DFT results

At the r²SCAN+rVV10 level, the band of the skeletal bend at CH bonded to two C and Rh (mixed with the skeletal bend at Rh bonded to two C and 9 Rh; bend of CH bonded to two C and Rh; the highest in wavenumber of 3 such; one mode per cell) at the reacting site after the step RuCp2 → Ru(C5H5)* + C5H5* on pristine Rh(111) (A_cell = 1.0 nm²) (remark: not checked against measurements; the product may have lower forms) shows a per-cell infrared absorption intensity for light polarized normal to the surface of 0.0 km/mol.
At the rev-vdW-DF2 level, the band of the symmetric N-C stretch of CH3 bonded to N (mixed with the bend of OH bonded to two Al; rock of CH3 bonded to N; one mode per cell) at the reacting site before the step O-H* + O-SiMe2(NMe2)* → (O)2SiMe2* + HNMe2 (earlier: SiMe2(NMe2)2 binds at O-H and loses NMe2 as HNMe2) on hydroxylated α-Al2O3(0001) (15.3 bridging OH/nm²) (A_cell = 1.4 nm²) (remark: not checked against measurements) shows a per-cell infrared absorption intensity for light polarized normal to the surface of 22 km/mol.
According to r²SCAN+rVV10, the band of the umbrella of CH3 bonded to three Ru (3 modes per cell) at the reacting site after the step AlMe2* → AlMe* + Me* (earlier: AlMe3 monomer dissociates at its bond to Me) on pristine Ru(0001) (A_cell = 1.0 nm²) (remark: not checked against measurements; one Me had left the Al atom beforehand, which the equation doesn't show; the product may have lower forms) has a per-cell infrared absorption intensity for light polarized normal to the surface of 36 km/mol.
At the r²SCAN+rVV10 level, the band of the Si-O stretch of O bonded to Hf and Si (mixed with the Hf-O stretch of O bonded to Hf and Si; one mode per cell) at the reacting site before the step Hf-O-H* + Zr(NMe2)4 → Hf-O-Zr(NMe2)3* + HNMe2 (earlier: HfCl4 binds at O-H and loses Cl as HCl, then H2O replaces the grafted group's Cl with OH, releasing HCl (three times)) on α-cristobalite SiO2(101) with 4.9 single silanols per nm² (1.6 nm² cell) (remark: not checked against measurements) shows a per-cell infrared absorption intensity for light polarized normal to the surface of 370 km/mol.
According to r²SCAN+rVV10, the band of the bend of NH bonded to two Si (mixed with the rock of CH3 bonded to N; antisymmetric Si-N stretch of NH bonded to two Si; one mode per cell) at the reacting site after the step N-H* + Hf(NMe2)4 → N-Hf(NMe2)3* + HNMe2 on a-Si3N4 surface (4.3 NH2 nm⁻², 4.3 NH nm⁻²) (A_cell = 1.2 nm²) (remark: not checked against measurements; one small patch, and a learned potential made the glass; the product may have lower forms) has a per-cell infrared absorption intensity for light polarized normal to the surface of 14 km/mol.
At the r²SCAN+rVV10 level, the band of the Hf-N stretch of NH2 bonded to two Hf (one mode per cell) at the reacting site after the step N-H* + MoO2Cl2 → N-MoO2Cl* + HCl on m-HfO2(001), aminated, with bridging NH2 and bridging OH densities of 3.8 and 3.8 per nm² respectively (A_cell = 1.1 nm²) (remark: not checked against measurements; the product may have lower forms; less sure, as it couples to atoms that were held) shows a per-cell infrared absorption intensity for light polarized normal to the surface of 0.7 km/mol.
At the r²SCAN+rVV10 level, the band of the bend of SiH bonded to three Si (4 modes per cell) beside the reacting site before the step SiH2Cl2(g) → SiH2Cl* + Cl* (at two bonded surface atoms (bare Si and bare Si)) on otherwise hydrogen-terminated Si(110) surface (A_cell = 1.3 nm²) (remark: not checked against measurements) shows a per-cell infrared absorption intensity for light polarized normal to the surface of 2.3 km/mol.
At the r²SCAN+rVV10 level, the band of the antisymmetric deformation of CH3 bonded to Ga (2 modes per cell) at the reacting site after the step GaMe3 → GaMe2* + Me* on pristine Mo(110) (A_cell = 1.1 nm²) (remark: not checked against measurements; the product may have lower forms) shows a per-cell infrared absorption intensity for light polarized normal to the surface of 0.1 km/mol.